First-principles data

With r2SCAN, we obtain for the (111) surface of Y3Bi2O in P4/nmm a γ_surf of 0.73 J/m².

Calculations on Mg3Mn(BF4)8 in C2/m with r2SCAN+rVV10 yield a V/N of 11.1 A^3/atom.

With r2SCAN+rVV10, we obtain for La₃PbS₁₂Sb₄ in No. 1 an enthalpy of formation of -1.13 eV/atom.

With HSE06, we obtain for AsCa₂Li₂Sb in No. 26 a calculated direct band gap of 1.55 eV and a calculated band gap with SOC of 1.42 eV.